Calculated properties

Ca3WInAs5 (space group P-1) / r2SCAN meta-GGA / formation energy: -0.81 eV per atom
PbTcNa2 (space group Pbcm) / r2SCAN meta-GGA / density: 5.65 g/cm³ / energy above competing phases: 98 meV/atom / cohesive energy: 2.89 eV/atom / states at Fermi level: 0.55 per eV per atom
TcRuSrNaO6 (space group R3) / r2SCAN meta-GGA / bulk modulus: 181 GPa
ilmenite NaSbO3 (space group R-3) / HSE06 hybrid DFT / calculated band gap: 4.69 eV; vs experiment: band gap 3.6 eV (ilmenite)
BaMn3S4 (space group Cmc21) / r2SCAN meta-GGA / volume: 23.1 Å³ per atom
ZrPtAg2O5 (space group P21/c) / r2SCAN meta-GGA / largest atomic moment: 0.32 μB / magnetisation: 0.00 T / size of the spin polarisation at Fermi level: 0.00 % / lead of parallel spins over the best other order: -5 meV per magnetic atom
Sr2LaGaS5 (space group Pnma) / r2SCAN meta-GGA / formation energy: -2.00 eV per atom
NbVO4F2 (space group P-1) / r²SCAN+rVV10 / magnetic moment: 0.00 μB per atom
TiGe2N4 (space group P-3m1), spin polarisation off / r2SCAN meta-GGA / formation energy: -0.62 eV per atom
vanadyl arsenate (space group Pnma) / r2SCAN meta-GGA / magnetic moment: 0.00 μB per atom
Ga2FeMnTh (space group I-4m2) / r2SCAN meta-GGA / density: 8.61 g/cm³ / energy above competing phases: 121 meV/atom / cohesive energy: 4.24 eV/atom / states at Fermi level: 0.60 per eV per atom
Na2Mg3Pb2 (space group Ibam), (100) surface / r2SCAN meta-GGA / work function: 3.01 eV